| Formula | Case | Functional | Remark | Indium 3d core-level binding energy minus its mean value in the film without defects [eV] |
|---|---|---|---|---|
| underdense amorphous InGaZnO4 of density 4.75 g/cm³ | In atom (neighbours O at 2.12, 2.15, 2.19 and 2.21 Å; H at 1.80 Å; nearest metal Ga at 3.31 Å; 1.8 Å from the defect) at an O vacancy holding one H (charge +1; as H on metal; the missing O was bonded to 1 In and 2 Ga; nearest metals In at 2.0 Å, Ga at 2.7 Å, Ga at 2.9 Å, Zn at 3.2 Å and Zn at 3.3 Å) | r2SCAN ΔSCF | not checked against measurements; a learned potential made the glass; includes a lasting rearrangement of the glass; without the cell's charged background, about 0.2 eV higher per unit of positive charge | 0.09 |